Computed values

Within r2SCAN+rVV10, InHg$_{2}$RbTe$_{4}$ in I222, no. 23 is found to have a d$_{NN}$(Hg–Te) of 2.66 Å, a d$_{NN}$(In–Te) of 2.81 Å and a d$_{NN}$(Rb–Te) of 3.79 Å.
Fe7Al4Ge6 in Im-3m was studied in DFT-r2SCAN, where its ε″ (interband, 0.5 eV) equals 43, its ε″ (interband, 0.75 eV) equals 25, its ε″ (interband, 1 eV) equals 31, its ε″ (interband, 1.25 eV) equals 28, its ε″ (interband, 1.5 eV) equals 26 and its ε″ (interband, 2 eV) equals 26.
Within DFT-HSE06, ZrCu$_{2}$RbCl$_{8}$ in P$\bar{1}$, no. 2 is found to have a calculated direct band gap of 1.06 eV.
Within DFT-r2SCAN, PdLa$_{4}$C in C2/c, no. 15 is found to have a plasma frequency of 1.81 eV, a root-mean-square Fermi velocity of 2.05 ×10⁵ m/s, a ρ$_{0λ}$ product of 33.2 ×10⁻¹⁶ Ω m², a minimum plasma energy ħω_p of 1.66 eV, a maximum plasma frequency of 1.99 eV and a resistivity scaling figure of merit ρλ for the best axis of 28.7 ×10⁻¹⁶ Ω m².
ZrSc$_{2}$La in P4/mmm, no. 123 was studied in DFT-r2SCAN, where its ε″ (interband, 0.5 eV) equals 79, its ε″ (interband, 0.75 eV) equals 56, its ε″ (interband, 1 eV) equals 39, its ε″ (interband, 1.25 eV) equals 29, its ε″ (interband, 1.5 eV) equals 28 and its ε″ (interband, 2 eV) equals 22.
AuBeCsS$_{2}$ in Cmme, no. 67 was studied in r2SCAN+rVV10 shifted to the HSE06 gap, where its calculated onset energy in excess of the band gap E$_{g}$ equals 0.02 eV, its direct absorption onset at α = 10 μm⁻¹ equals 2.32 eV and its theoretical maximum power conversion efficiency of a 0.5 μm thick solar cell from direct absorption equals 21.7 %.
Th$_{5}$GaSe$_{4}$ in I4/m, no. 87 was studied in r2SCAN+rVV10, where its ε″ (interband, 3 eV) equals 7.6 and its ε″ (interband, 5 eV) equals 6.4.
Within DFT-r2SCAN, Sn$_{2}$Rh$_{4}$Ni$_{2}$B in I4/mmm, no. 139 is found to have a 3d-projected electron count per Ni site in the occupied bands of 8.8, an occupied Ni 3d band center relative to the Fermi level of -1.80 eV, a 4d-projected electron count per Rh site in the occupied bands of 8.4, an occupied Rh 4d band center relative to the Fermi level of -2.82 eV, a 5s-projected electron count per Sn site in the occupied bands of 1.3 and an occupied Sn 5s band center relative to the Fermi level of -8.40 eV.
Within r2SCAN+rVV10, Pd$_{3}$MnBa$_{2}$Sb$_{4}$ in P$\bar{4}$m2, no. 115 is found to have a 5s-projected electron count per Sb site in the occupied bands of 1.7, an occupied Sb 5s band center relative to the Fermi level of -9.46 eV, a 5p-projected electron count per Sb site in the occupied bands of 3.9 and an occupied Sb 5p band center relative to the Fermi level of -2.98 eV.
Within DFT-r2SCAN, Pu2N2Te in I4/mmm is found to have an ε″ (interband, 3 eV) of 7.5 and an ε″ (interband, 5 eV) of 7.4.
Within DFT-r2SCAN, Nb3W2Mo4 in P-3m1 is found to have a color coordinate L* of 81, an a* (CIELAB colour) of 3, a CIELAB yellow-blue coordinate b* of -1 and a chroma in the CIE L*a*b* colour space of 3.
Within DFT-r2SCAN, CaSrBa$_{2}$ in P2/m, no. 10 is found to have a shortest Ba–Ba bond length of 4.13 Å, a d$_{NN}$(Ba–Ca) of 4.22 Å and a d$_{NN}$(Ba–Sr) of 4.24 Å.
Pt$_{12}$TaY$_{3}$ in P4/mmm, no. 123 was studied in DFT-r2SCAN, where its atomic volume equals 16.8 A^3/atom.
Within DFT-r2SCAN, RaSr(O2)2 in C2/m is found to have a hole eff. mass (a direction) of 1.1 mₑ and an effective mass of holes in the b direction of 2.7 mₑ.
Within r2SCAN+rVV10 shifted to the HSE06 gap, N$_{2}$H$_{8}$MoO$_{4}$ in C2/m, no. 12 is found to have a refractive index in the long-wavelength limit of 1.75, an electronic contribution to the dielectric constant of 3.05, a n(589 nm) of 1.78, a long-wavelength birefringence of 0.020, a birefringence at 589 nm of 0.020 and a ν$_{d}$ of 36.
Cu$_{2}$Mg$_{2}$Ca$_{3}$Sb$_{4}$ in P$\bar{3}$m1, no. 164 was studied in DFT-HSE06, where its calculated bandgap energy equals 0.62 eV.